CuBrCl [P21/m], lattice fixed to that of AgBrCl
functional: PBEsol+DMFT
largest paramagnetic-state d-shell local moment at long times: 0.030 μ_B
largest instantaneous d-electron local moment: 0.313 μ_B
QP mass enhancement: 1.004

Ru2Si [Fm-3m]
functional: PBEsol+DMFT
largest paramagnetic-state d-shell local moment at long times: 0.193 μ_B
largest instantaneous d-electron local moment: 1.510 μ_B
QP mass enhancement: 1.270

NbS2 [C2/m]
functional: PBEsol+DMFT
largest paramagnetic-state d-shell local moment at long times: 0.150 μ_B
largest instantaneous d-electron local moment: 1.675 μ_B
QP mass enhancement: 1.113

HfCo2Si2 [I4/mmm]
functional: PBEsol+DMFT
largest paramagnetic-state d-shell local moment at long times: 0.127 μ_B
largest instantaneous d-electron local moment: 1.348 μ_B
QP mass enhancement: 1.233

Ti2N [P-3m1]
functional: PBEsol+DMFT
largest paramagnetic-state d-shell local moment at long times: 0.147 μ_B
largest instantaneous d-electron local moment: 1.539 μ_B
QP mass enhancement: 1.185

MnCoCaGe2 [I-4m2], +1.5% isotropic strain within the (001) plane
functional: PBEsol+DMFT
largest paramagnetic-state d-shell local moment at long times: 2.257 μ_B
largest instantaneous d-electron local moment: 2.798 μ_B

ZnNiLaSi [R3m]
functional: PBEsol+DMFT
largest paramagnetic-state d-shell local moment at long times: 0.045 μ_B
largest instantaneous d-electron local moment: 0.952 μ_B
QP mass enhancement: 1.081

Co4AuSc [F-43m]
functional: PBEsol+DMFT
largest paramagnetic-state d-shell local moment at long times: 0.813 μ_B
largest instantaneous d-electron local moment: 1.587 μ_B
QP mass enhancement: 2.443

alpha-AuTi
functional: PBEsol+DMFT
largest paramagnetic-state d-shell local moment at long times: 0.081 μ_B
largest instantaneous d-electron local moment: 1.659 μ_B
QP mass enhancement: 1.154

Fe2Ni3Au [P4/mmm]
functional: PBEsol+DMFT
largest paramagnetic-state d-shell local moment at long times: 2.327 μ_B
largest instantaneous d-electron local moment: 2.634 μ_B

Co3Ni [Pm-3m], at 4.5 GPa
functional: PBEsol+DMFT
largest paramagnetic-state d-shell local moment at long times: 0.898 μ_B
largest instantaneous d-electron local moment: 1.641 μ_B
QP mass enhancement: 2.474

RuMo [Pmma]
functional: PBEsol+DMFT
largest paramagnetic-state d-shell local moment at long times: 0.124 μ_B
largest instantaneous d-electron local moment: 1.780 μ_B
QP mass enhancement: 1.151

Pd5Ti3 [P4/mmm]
functional: PBEsol+DMFT
largest paramagnetic-state d-shell local moment at long times: 0.184 μ_B
largest instantaneous d-electron local moment: 1.609 μ_B
QP mass enhancement: 1.182

CdMnCr4Se8 [F-43m], on the lattice of MgMnCr4Se8
functional: PBEsol+DMFT
largest paramagnetic-state d-shell local moment at long times: 4.748 μ_B
largest instantaneous d-electron local moment: 4.777 μ_B

VZnAgO4 [I-4]
functional: PBEsol+DMFT
largest paramagnetic-state d-shell local moment at long times: 0.000 μ_B
largest instantaneous d-electron local moment: 1.492 μ_B

CoV [Pm-3m], lattice fixed to that of VRu
functional: PBEsol+DMFT
largest paramagnetic-state d-shell local moment at long times: 1.023 μ_B
largest instantaneous d-electron local moment: 2.086 μ_B
QP mass enhancement: 2.815

rhombohedral NbLiO3 [R3c]
functional: PBEsol+DMFT
largest paramagnetic-state d-shell local moment at long times: 0.003 μ_B
largest instantaneous d-electron local moment: 1.360 μ_B

Co2Ge2STe3 [R3m], lattice fixed to that of Sn2Ge2STe3
functional: PBEsol+DMFT
largest paramagnetic-state d-shell local moment at long times: 1.184 μ_B
largest instantaneous d-electron local moment: 1.634 μ_B

GaHfCo2 [P4/mmm]
functional: PBEsol+DMFT
largest paramagnetic-state d-shell local moment at long times: 0.176 μ_B
largest instantaneous d-electron local moment: 1.420 μ_B
QP mass enhancement: 1.311

MoNbVP3 [R3]
functional: PBEsol+DMFT
largest paramagnetic-state d-shell local moment at long times: 0.221 μ_B
largest instantaneous d-electron local moment: 1.855 μ_B
QP mass enhancement: 1.175

MnIr2Ga [Fm-3m]
functional: PBEsol+DMFT
largest paramagnetic-state d-shell local moment at long times: 3.665 μ_B
largest instantaneous d-electron local moment: 3.815 μ_B

InNb2C MAX phase
functional: PBEsol+DMFT
largest paramagnetic-state d-shell local moment at long times: 0.076 μ_B
largest instantaneous d-electron local moment: 1.702 μ_B
QP mass enhancement: 1.085

PbZnTi2 [P4/mmm]
functional: PBEsol+DMFT
largest paramagnetic-state d-shell local moment at long times: 0.363 μ_B
largest instantaneous d-electron local moment: 1.715 μ_B
QP mass enhancement: 1.389

Ta2NbHfN4 [Pmm2]
functional: PBEsol+DMFT
largest paramagnetic-state d-shell local moment at long times: 0.128 μ_B
largest instantaneous d-electron local moment: 1.579 μ_B
QP mass enhancement: 1.044

VAl3 [Pm-3m], at 12 GPa
functional: PBEsol+DMFT
largest paramagnetic-state d-shell local moment at long times: 0.604 μ_B
largest instantaneous d-electron local moment: 1.939 μ_B
QP mass enhancement: 1.399

MnRuPtAl [F-43m]
functional: PBEsol+DMFT
largest paramagnetic-state d-shell local moment at long times: 3.675 μ_B
largest instantaneous d-electron local moment: 3.820 μ_B

Mg3MnSe4 [P-42m]
functional: PBEsol+DMFT
largest paramagnetic-state d-shell local moment at long times: 4.828 μ_B
largest instantaneous d-electron local moment: 4.846 μ_B

Pd7Mn [Fm-3m]
functional: PBEsol+DMFT
remark: not the ground state
largest paramagnetic-state d-shell local moment at long times: 4.224 μ_B
largest instantaneous d-electron local moment: 4.289 μ_B

MnWB4 [Immm]
functional: PBEsol+DMFT
largest paramagnetic-state d-shell local moment at long times: 2.714 μ_B
largest instantaneous d-electron local moment: 3.098 μ_B

Pd2CoCuAs2 [P-4m2]
functional: PBEsol+DMFT
largest paramagnetic-state d-shell local moment at long times: 0.306 μ_B
largest instantaneous d-electron local moment: 1.435 μ_B
QP mass enhancement: 1.274

NbHfSe2Te2 [P-3m1]
functional: PBEsol+DMFT
largest paramagnetic-state d-shell local moment at long times: 0.268 μ_B
largest instantaneous d-electron local moment: 1.776 μ_B
QP mass enhancement: 1.164

Mn2PdNiLa2Ge4 [C222]
functional: PBEsol+DMFT
largest paramagnetic-state d-shell local moment at long times: 3.151 μ_B
largest instantaneous d-electron local moment: 3.386 μ_B